crystal; symmetry; case; method; remark; formation energy [eV]
Al2Te2ClI; Cm; neutral Cl vacancy, 36-atom cell, from the pure elements; MS0; doubtful: it includes the strain energy of another functional's geometry; 3.3
SrPt3; R-3m; neutral Pt vacancy (site 1 of 3), 36-atom cell, Sr-rich; HSE06; doubtful: it includes the strain energy of another functional's geometry; 1.3
ordered PbSe0.75Te0.25; I4/mmm; neutral hydrogen interstitial, 40-atom simulation cell, with respect to the elemental phases; r²SCAN; doubtful; 1.1
Zr5Ru6Al; Immm; neutral Ru-on-Zr antisite (site 3 of 3), 24-atom cell, from the pure elements; LDA; doubtful: it includes the strain energy of another functional's geometry; 3.2
ordered HfTaS2.5Se1.5; P3m1; neutral antisite selenium on the sulfur sublattice (site 5 of 5), 36-atom simulation cell, with respect to the elemental phases; rVV10; -; 0.5
PdPt6Mo; P4/mmm; neutral antisite palladium on the molybdenum sublattice, 32-atom simulation cell, with respect to the elemental phases; r²SCAN; doubtful; 0.9
Ga3In3P2Sb4; Cm; neutral antisite antimony on the gallium sublattice (next to 2 P and 2 Sb), 36-atom simulation cell, with respect to the elemental phases; vdW-DF2; doubtful: it includes the strain energy of another functional's geometry; 1.4
ordered Ga0.8Al0.2P0.4As0.6; P1; neutral gallium vacancy (site 3 of 4), 30-atom simulation cell, with respect to the elemental phases; mBEEF; doubtful: it includes the strain energy of another functional's geometry; 4.4